Calculated properties

ScLiSn (F-43m), neutral Sc vacancy, 24-atom cell; MS2; mean density of states in a window of roughly ±0.4 eV centred on EF 0.363 states/eV per atom
yttrium scandium nitride YSc5N6 (P-3m1, trigonal), neutral vacant scandium site (site 2 of 3), 36-atom simulation cell; PBE (remark: doubtful); mean density of states in a window of roughly ±0.4 eV centred on EF 0.287 states/eV per atom
Ti2PtNiSi2 (Pmn21); PBEsol; mean density of states in a window of roughly ±0.4 eV centred on EF 0.477 states/eV per atom
bct Sn (I4/mmm); r2SCAN; mean density of states in a window of roughly ±0.4 eV centred on EF 0.522 states/eV per atom
zirconium titanium nitride ZrTiN (Pmn21, orthorhombic); r²SCAN+rVV10; mean density of states in a window of roughly ±0.4 eV centred on EF 0.482 states/eV per atom
Pt3S2Se4 (P-3m1, trigonal), platinum-site indium (next to 6 Se), 1 out of 12; PBE+D3(BJ); mean density of states in a window of roughly ±0.4 eV centred on EF 0.199 states/eV per atom
Na2Ti2Sb2O (I4/mmm, tetragonal); PBEsol (remark: doubtful: the average over energy may be far from the value at the Fermi level itself, and can even change the other way); mean density of states in a window of roughly ±0.4 eV centred on EF 0.486 states/eV per atom
aluminum vanadium carbide AlVC2 (P3m1, trigonal), aluminum-site zinc (4-fold site), 25% Zn-doped, at a (0001) biaxial strain of +2% (ordered structure's axes); PBE; mean density of states in a window of roughly ±0.4 eV centred on EF 0.372 states/eV per atom
Ag3Pt intermetallic (Pm-3m, cubic); rev-vdW-DF2; mean density of states in a window of roughly ±0.4 eV centred on EF 0.295 states/eV per atom; mixing energy relative to Ag and Pt in the Fm-3m structure 25.00 meV/atom
platinum palladium silicide PtPd5Si3 (Cm, monoclinic); RPBE; mean density of states in a window of roughly ±0.4 eV centred on EF 0.209 states/eV per atom
NbSiC2 (P3m1, trigonal), niobium-site vanadium (site 2 of 3), 1 out of 9; r2SCAN; mean density of states in a window of roughly ±0.4 eV centred on EF 0.339 states/eV per atom
Mg2Cu3Zn intermetallic (R-3m, rhombohedral); rev-vdW-DF2; mean density of states in a window of roughly ±0.4 eV centred on EF 0.386 states/eV per atom
RuNi intermetallic (R-3m, rhombohedral), neutral vacant ruthenium site, 32-atom simulation cell; LDA; mean density of states in a window of roughly ±0.4 eV centred on EF 1.412 states/eV per atom
zirconium vanadium carbide ZrVC2 (P4/mmm, tetragonal), carbon-site boron (next to 4 V and 2 Zr), 1 out of 16; LDA; mean density of states in a window of roughly ±0.4 eV centred on EF 0.412 states/eV per atom
TaSiC2 (R3m, rhombohedral), neutral vacant silicon site, 28-atom simulation cell; r2SCAN; mean density of states in a window of roughly ±0.4 eV centred on EF 0.263 states/eV per atom
MoWFe2Ga4Ge4 (I-42m); LDA (VWN); mean density of states in a window of roughly ±0.4 eV centred on EF 0.714 states/eV per atom; near-EF spin polarization -22.99 %; largest single-site spin moment (m_max) 1.578 μ_B
HfZrC2 (Pmmn), neutral C vacancy (next to 2 Hf and 4 Zr), 32-atom cell; LAK; mean density of states in a window of roughly ±0.4 eV centred on EF 0.165 states/eV per atom
rock-salt ScC (Fm-3m); r²SCAN+D3(BJ); mean density of states in a window of roughly ±0.4 eV centred on EF 0.683 states/eV per atom
Nb4VS8 (P63/mmc), neutral S vacancy (4-fold site), 26-atom cell; PBEsol (remark: doubtful); mean density of states in a window of roughly ±0.4 eV centred on EF 0.363 states/eV per atom; near-EF spin polarization 35.45 %
W3MoGeSi7 (Pm); PBEsol; mean density of states in a window of roughly ±0.4 eV centred on EF 0.138 states/eV per atom
MnAl12 intermetallic (Im-3, cubic), aluminum-site nickel, 1 out of 24; r2SCAN; mean density of states in a window of roughly ±0.4 eV centred on EF 0.375 states/eV per atom
titanium tantalum nitride Ti2TaN3 (P-3m1, trigonal); PBEsol; mean density of states in a window of roughly ±0.4 eV centred on EF 0.421 states/eV per atom
Ba5Al5Pb intermetallic (P-6m2, hexagonal); vdW-DF-cx; mean density of states in a window of roughly ±0.4 eV centred on EF 0.446 states/eV per atom
sodium aluminum silicide NaAlSi (Cmme, orthorhombic), neutral vacant sodium site, -1% biaxial strain in the (110) plane, 24-atom supercell; PBE; mean density of states in a window of roughly ±0.4 eV centred on EF 0.191 states/eV per atom